Within transition-state theory on rev-vdW-DF2, a single Co adatom on bare RuAl(110) (remark: the same calculation in r2SCAN+rVV10 missed its lab check on barriers) is found to have a rate per path of hopping in the easiest direction (25 °C) of 6.4 s⁻¹, a rate per path of hopping in the easiest direction (100 °C) of 1400 s⁻¹, a rate per path of hopping in the easiest direction (250 °C) of 630000 s⁻¹ and a rate per path of hopping in the easiest direction (400 °C) of 1.9e+07 s⁻¹. an unsaturated bond on a Ge atom bonded to three other Ge atoms, close to the interface of GeO2 on Ge(001) (0.9 Å into the Ge from interface 1, total charge 0, reaction: Ge• + HF → Ge-F + H) was studied in HISS (remark: one path at one site in one model; a route with other bond changes is lower; more than one step, with one saddle converged; not checked against measurements), where its energy of the transition state relative to the neutral dangling bond alone and HF in the gas equals 1.66 eV. Within DD-PBE0 on HSE06 geometries, an In vacancy defect in InGaZnO4 (P2/m, no. 10) (Ga and Zn ordered in rows, charge -1, spin 1, on the In site with 6 O at a mean 2.19 Å, about C2h symmetry, nucleus: Ga with 5 O at 1.87 to 2.17 Å, 4.8 Å from the atom with the most spin, mean of 4 alike) (remark: this charge is never the stable one) is found to have a quadrupole coupling eQVzz/h of ⁶⁹Ga of 8.52 MHz and a net spin on the atom (in its Voronoi cell) of 0.000 electrons. Within r2SCAN on r2SCAN+rVV10 geometries, a C atom (bonded to 3 H and O; one of 4 alike) of intact adsorbed Hf(OMe)4 on Ru(0001) (clean surface) (adsorption density 0.99 nm⁻²) (remark: the hole is probably overscreened in this small cell; a charge-transfer final state, so the main line may lie higher) is found to have a Bader charge of C (with the core hole, counting its charge) of -0.56 e and an adsorbate's gain of Bader electrons with the core hole (which overstates the charge transfer) of 0.60. Within r2SCAN+rVV10, Cu_5/(2×1)-O/Mo(110) (θ_O = 0.5 ML, O at 3-fold hollow sites) (most favorable lying-down configuration) is found to have a shortest Cu-Cu distance within the cluster of 2.30 Å, a shortest distance to a surface O atom of 1.96 Å, a net Bader charge on the cluster of 0.69 e, a net Hirshfeld spin moment on the cluster of 0.0 μB and an adhesion energy against the free cluster frozen in this shape (positive if bound) of 7.75 eV. The reaction Ru(tmm)(CO)3 → Ru(tmm)(CO)2* + CO* (Ru(tmm)(CO)3 = tricarbonyl(trimethylenemethane)ruthenium) at a full inhibitor layer of ethanol (bound by EtOH → C2H5O* + ½ H2; 4.2 per nm²) on bare Pt(111) slab (slab cell with a surface area of 1.67 nm²) was studied in optB88-vdW//r2SCAN+rVV10 (remark: not checked against measurements; the reference layer relaxed to a lower form; the top may be a constrained point on the way into the layer), where its transition-state energy (relative to the separated reactants) equals 1.99 eV and its shift of the transition-state energy by the inhibitor (inhibited less uninhibited surface, each at its best site) equals 5.02 eV. the aqueous cleavage of the Si-Br bond of Si(SiH3)3-Br (a cluster model of silicon after a halogen's etch) by HO2⁻ (keeping its O-O bond) (3 further explicit waters, etchant at 1 mol/L, associative path) was studied in ωB97M-V/SMD//B3LYP-D4 (remark: this method missed its lab check), where its electronic energy of the reactant complex relative to the separated reactants equals -26.7 kJ/mol, its electronic energy of the intermediate relative to the separated reactants (adduct) equals -69.6 kJ/mol, its electronic energy of the second transition state relative to the separated reactants (Si-Br breaks and H transfer) equals -55.9 kJ/mol and its electronic energy of the product complex relative to the separated reactants equals -132.4 kJ/mol. Zr-site Cr in free-standing 1T-ZrSe2 single layer was studied in r2SCAN+rVV10 (remark: a shallow level, mostly set by the cell's size; depends on the cell's size; such values missed their lab check), where its transition level above valence band (0/-1) equals 0.16 eV, its transition level below conduction band (0/-1) equals 0.68 eV and its transition level relative to the vacuum level (0/-1) equals -5.83 eV. Within ωB97M-V without VV10//ωB97X-D3(BJ), gaseous SiCl2(OSiH3) (name: dichloro(siloxo)silicon) is found to have a dipole moment of 1.32 D. The band of the antisymmetric deformation of SiH3 bonded to O (2 modes per cell) at the reacting site after the step O-H* + SiH3(NiPr2) → O-SiH3* + HNiPr2 on amorphous SiO2 with 4.1 OH per nm² (1.5 nm² cell) was studied in GGA-PBEsol (remark: not checked against measurements; one small patch, and a learned potential made the glass; the product may have lower forms; rough, from few k-points), where its infrared intensity (per cell, summed over both in-plane directions) equals 49 km/mol. The Ti interstitial in HfZrO4 (Cmmm, no. 65) was studied in DD-RSH-CAM (remark: a lower state may be missing; less sure for a partly filled d or f shell; this method missed its lab check), where its transition level above valence band (+1/-1) equals 5.94 eV and its transition level below conduction band (+1/-1) equals 0.51 eV. a single F-for-O substitution in an amorphous oxide with cation composition In:Ga:Zn = 1:3:2 (mean for 4 sites with 1 gallium and 1 zinc next to the defect anion, Fermi level at the bottom of the conduction band, ½F2 and ½O2 as references) was studied in HSE (remark: a learned potential made the glass; not checked against measurements; some of its traps are shallow in r2SCAN, and may ionise in a larger cell), where its formation energy (charge -1) equals 0.64 eV. A C atom (in C5H3F6O2; bonded to 3 F and C; one of 2 alike) of reacted hexafluoroacetylacetone (enol) (turned into C5H3F6O2 (with H from the slab, on Si)) on silicon (100) surface in the 2×1 reconstruction with one hydrogen atom bonded to each dimer atom (adsorption density 0.85 nm⁻²) was studied in HSE06 ΔSCF on r2SCAN+rVV10 geometries (remark: its lab check passed, but had no case like this; other products may be lower), where its core-level C 1s binding energy (from the vacuum level of the adsorbate-free surface, calibrated to one measured line) equals 297.25 eV. Within PBE0-D3(BJ)//ωB97X-D3(BJ), the gas-phase dissociative electron attachment e⁻ + SiF4(NHMe2) → SiF3(NHMe2) + F⁻ (remark: not checked against measurements) is found to have a thermochemical threshold energy at 0 K of 3.31 eV. wurtzite GaN with Sc on 66.7% of the cation sites (stress-free, one quasi-random Sc32Ga16N48 cell) was studied in r2SCAN+rVV10, where its density equals 4.413 g/cm³, its effective polar phonon frequency (perpendicular to c) equals 534 cm-1 and its effective polar phonon frequency (along c) equals 271 cm-1. Rh(211) with adsorbed BF2 was studied in r2SCAN+rVV10//rev-vdW-DF2 (remark: the same calculation in rev-vdW-DF2 missed its lab check; the slab's lower magnetic state isn't used), where its formation energy (against HF(g), BH3(g) and H2(g)) equals -4.02 eV.